Calculated properties

RPBE//rev-vdW-DF2 run on reaction Co(tmeda)Cl2* → Co(CH3N(CH3)CH2CHN(CH3)CH3)Cl2* + H* on Si-terminated CoSi2(111) precovered with 8.1 Cl per nm², 1.49 nm² cell, tmeda: tetramethylethylenediamine (remark: the barrier may be far too high, as the path may not begin at the reactant's lowest pose; the surface itself rearranges) finished: energy of the transition state relative to the gas-phase reactant = 3.20 eV
HSE06 on r²SCAN geometries run on amorphous In-Ga-Zn oxide (In:Ga:Zn = 3:1:2), O atom (bonded to 3 In and 1 Zn; to 4 In without the defect; 3.74 Å from the defect) at interstitial H (charge -1; as H on metal; nearest metals Zn at 1.6 Å, Zn at 1.8 Å, Zn at 3.0 Å, Zn at 3.6 Å and Ga at 3.7 Å) (remark: such values missed their lab check; a learned potential made the glass; usually not the lowest form at this charge; includes a lasting rearrangement of the glass) finished: quadrupole coupling C_Q of ¹⁷O = 2.52 MHz